WMo3 (P2/m, #10), uniaxial [001] strain of -1.2% by EAM (force field) => strain energy 2.525 meV per atom, stress along the uniaxial loading direction (positive for tension) -4.283 GPa
Mg3ZnTe4 (P-43m, #215), (111) in-plane biaxial strain of +2% by TPSS => atomic volume 33.7 Å³ per atom
Cd6ZnS7 (I-4m2) by PET-OMat-S+D3(BJ) (machine-learned potential) => K_0 61 GPa
HfTiVN3 (P-3m1, #164), P-3m1 ordered phase, 0% dissimilar pairs by DFT (r2SCAN) => density ρ 8.880 g/cm³, average nearest-neighbor distance 2.136 angstrom, cell parameter a 3.065 angstrom, unit-cell parameter c 14.68 angstrom